Simulation summary

Crystal & System & Theory & Remark & Result \\
\hline
B segregated to the coincidence interface between Ru(0001) and Ta-terminated TaN(0001) in the WC structure & Γ = 1/1.01 atoms/nm², 16:13 interface supercell, twisted by 13.9°, TaN lattice strained 2.2% and 2.2% & DFT-PBEsol & the same calculation in r2SCAN missed its lab check; an idealized interface, with no sites tried inside the TaN; the conductor would break within itself first & effect of solute on work of separation, per solute atom, Rice-Wang (positive = cohesion-enhancing, negative = embrittling), TaN-side fracture surface carrying the solute 0.68 eV \\
bare MgO(100) surface & C atom (in C3H9Si; bonded to 3 H and Si; one of 3 alike) of the adsorbed product of the step SiMe3(NMe2) → SiMe3* + NMe2*, at a coverage of 0.71/nm² & PBEsol ΔSCF on r2SCAN+rVV10 geometries & not checked against measurements; the product may have lower forms & C 1s CLS (reference: C bonded to 3 H and 1 Si in gaseous TMSDMA) -1.29 eV \\
hydroxylated (1̄11)-oriented monoclinic HfO₂ surface with 2.3 × 10¹⁴ terminal and 2.3 × 10¹⁴ bridging OH per cm² & band of the skeletal bend at C bonded to C and three F (mixed with the skeletal bend at C bonded to C and two O; antisymmetric C-F stretch of CF bonded to C and two F; the 2nd highest in wavenumber of 4 such; one mode per cell) at the reacting site after the step OH* + CF3COOH → O2CCF3* + H2O, simulation cell of 1.3 nm² & r2SCAN+rVV10 & not checked against measurements; the product may have lower forms & IR band intensity per simulation cell (electric field along the surface normal) 0.5 km/mol \\
P21/c HfO₂ with 9.38% of the cations replaced by Ca, charge-balanced by O vacancies at 4.69% site concentration & σ = 0, single SQS configuration, Hf₂₉Ca₃O₆₁ & DFT-r2SCAN & not checked against measurements & theoretical band gap (counting any defect levels) 4.06 eV \\